Calculated properties

According to HSE, interstitial Fe in alpha-quartz SiO2 (P3221) (net spin 3 μB at charge -1 and 2 μB at charge -2, in a metastable form at charge -1) (remark: such energies were too low in their lab check) has a vertical optical ionization energy, electron to the conduction band, initial charge state -2 of 2.57 eV and a vertical emission energy for radiative hole capture at charge state -2 of 5.25 eV.